DFT results

Formula, Space group, Case, Functional, Remark, Calculated energy band gap [eV]
AuPd2V, Cmcm, -, MS-B86bl, not the ground state, 0.0
Cd2ZnBe2SSe4, P1, Cm order with 42% unlike pairs, PBEsol0, -, 3.1